With r2SCAN meta-GGA, we obtain for an O atom (neighbours Ga at 1.83 Å (which has 4 O), Ga at 1.84 Å (5 O), Zn at 1.96 Å (4 O); 2.4 Å from the defect) at interstitial H (charge 0; as H on metal; nearest metals Zn at 1.9 Å, Ga at 2.2 Å, Ga at 2.8 Å, Ga at 2.9 Å and Ga at 3.0 Å) in a-Ga-Zn-O (cation ratio Ga:Zn = 5:1) (remark: a learned potential made the glass; this form is never the stable one in HSE06) a net s spin on the atom (in its PAW sphere) of 0.002 electrons and a net p spin on the atom (in its PAW sphere) of 0.064 electrons.
Calculations on an In atom (neighbours O at 2.06, 2.10, 2.11, 2.17 and 2.22 Å; nearest metal In at 3.24 Å; 4.01 Å from the defect) at an O vacancy (charge +1; the missing O was bonded to 2 In and 1 Ga; nearest metals Ga at 1.7 Å, In at 2.0 Å, In at 2.1 Å, In at 3.1 Å and Ga at 3.2 Å) in amorphous 4:2:3 indium-gallium-zinc oxide with HSE06 on r2SCAN geometries (remark: a learned potential made the glass; this form is never the stable one in HSE06) yield a net s spin on the atom (in its PAW sphere) of 0.006 electrons, a net p spin on the atom (in its PAW sphere) of 0.004 electrons and a net d spin on the atom (in its PAW sphere) of 0.001 electrons.
With LAK on r2SCAN geometries, we obtain for an O atom (neighbours Ga at 1.82 Å (which has 3 O), Zn at 1.94 Å (4 O), In at 2.14 Å (6 O); 2.84 Å from the defect) at an O vacancy (charge +1; the missing O was bonded to 3 Ga; nearest metals Ga at 1.7 Å, Ga at 2.0 Å, Ga at 2.1 Å, Ga at 2.8 Å and Ga at 3.4 Å) in amorphous In-Ga-Zn oxide (In:Ga:Zn = 1:4:1) (remark: a learned potential made the glass; this form is never the stable one in HSE06) a net s spin on the atom (in its PAW sphere) of 0.006 electrons and a net p spin on the atom (in its PAW sphere) of 0.054 electrons.
With LAK on r2SCAN geometries, we obtain for an In atom (neighbours O at 2.02, 2.05, 2.06 and 2.14 Å; nearest metal Zn at 3.15 Å; 2.72 Å from the defect) at interstitial H (charge 0; as H on metal; nearest metals Zn at 1.8 Å, In at 2.4 Å, Zn at 2.6 Å, In at 2.7 Å and Zn at 2.8 Å) in reduced-density amorphous InGaZnO4 (ρ = 5.24 g cm⁻³) (remark: a learned potential made the glass; the structure isn't a minimum in HSE06; this form is never the stable one in HSE06) a net s spin on the atom (in its PAW sphere) of -0.004 electrons, a net p spin on the atom (in its PAW sphere) of -0.005 electrons and a net d spin on the atom (in its PAW sphere) of -0.001 electrons.
With LAK on r2SCAN geometries, we obtain for an In atom (neighbours O at 2.06, 2.15, 2.19, 2.19, 2.33 and 2.60 Å; nearest metal Ga at 3.02 Å; 4.52 Å from the defect) at an O vacancy (charge +1; the missing O was bonded to 3 In and 1 Ga; nearest metals Ga at 1.8 Å, In at 2.4 Å, In at 2.4 Å, In at 2.5 Å and Ga at 3.6 Å) in amorphous 2:1:2 indium-gallium-zinc oxide (remark: a learned potential made the glass; this form is never the stable one in HSE06) a net s spin on the atom (in its PAW sphere) of 0.003 electrons, a net p spin on the atom (in its PAW sphere) of 0.000 electrons and a net d spin on the atom (in its PAW sphere) of 0.000 electrons.
With r2SCAN meta-GGA, we obtain for a Zn atom (neighbours O at 1.89, 1.90, 1.93 and 2.10 Å; nearest metal Ga at 3.06 Å; 4.76 Å from the defect) at an O vacancy (charge +1; the missing O was bonded to 1 In, 1 Ga and 1 Zn; nearest metals In at 1.9 Å, Zn at 2.0 Å, Ga at 2.6 Å, Ga at 3.7 Å and Ga at 3.9 Å) in amorphous 1:2:1 indium-gallium-zinc oxide (remark: a learned potential made the glass; this form is never the stable one in HSE06) a net s spin on the atom (in its PAW sphere) of 0.001 electrons, a net p spin on the atom (in its PAW sphere) of 0.002 electrons and a net d spin on the atom (in its PAW sphere) of 0.003 electrons.
With HSE06 on r2SCAN geometries, we obtain for an In atom (neighbours O at 2.08, 2.09, 2.13, 2.33 and 2.49 Å; nearest metal In at 3.18 Å; 2.14 Å from the defect) with the most spin in its sphere at an O vacancy (charge +1; the missing O was bonded to 3 In; nearest metals In at 2.1 Å, In at 2.4 Å, In at 3.2 Å, In at 3.3 Å and Ga at 3.5 Å) in amorphous 3:2:1 indium-gallium-zinc oxide (remark: a learned potential made the glass; it may ionize in a larger cell; this form is never the stable one in HSE06) a net s spin on the atom (in its PAW sphere) of 0.086 electrons, a net p spin on the atom (in its PAW sphere) of 0.041 electrons and a net d spin on the atom (in its PAW sphere) of 0.003 electrons.
With HSE06 on r2SCAN geometries, we obtain for an O atom (neighbours Zn at 1.96 Å (which has 4 O), Zn at 1.98 Å (4 O), Zn at 1.99 Å (3 O), Zn at 2.09 Å (4 O); 3.19 Å from the defect) at an O vacancy holding one H (charge 0; as H on metal; the missing O was bonded to 5 Zn; nearest metals Zn at 2.0 Å, Zn at 2.2 Å, Zn at 2.2 Å, Zn at 2.4 Å and Zn at 2.4 Å) in a-Ga-Zn-O (cation ratio Ga:Zn = 1:5) (remark: a learned potential made the glass; it may ionize in a larger cell; this form is never the stable one in HSE06) a net s spin on the atom (in its PAW sphere) of 0.005 electrons and a net p spin on the atom (in its PAW sphere) of 0.025 electrons.